Calculated properties

When a near-interface H-decorated C_Si defect in the polar-face SiO₂/4H-SiC stack (interface 2 (SiO₂ on the carbon face, (0001̄), of 4H-SiC), 1.4 Å into the 4H-SiC) is calculated with TASK (remark: one site in one model; one charge is only metastable; includes a wider rearrangement of the stack; its depth differs with its charge; the same calculation in HSE06 missed its lab check), the transition level above valence band of 4H-SiC (+2/+1) is -0.90 eV.
When a near-interface carbon interstitial in Al₂O₃/4H-SiC(0001) (1.0 Å into the amorphous Al2O3 from interface 1, the Si face, (0001), of 4H-SiC against Al2O3, bonded to 1 O + 1 Si at charge +2, bonded to 1 Al + 1 H + 1 O + 1 Si at charge -2) is calculated with HSE06 (remark: one site in one model; includes a wider rearrangement of the stack; this method missed its lab check), the transition level above valence band of 4H-SiC (+2/+1) is 1.10 eV, the transition level below conduction band of 4H-SiC (+2/+1) is 2.04 eV, the transition level above valence band of amorphous Al2O3 (+2/+1) is 2.81 eV, the transition level below conduction band of amorphous Al2O3 (+2/+1) is 2.63 eV, the transition level above valence band of 4H-SiC (+1/0) is 1.58 eV and the transition level below conduction band of 4H-SiC (+1/0) is 1.56 eV.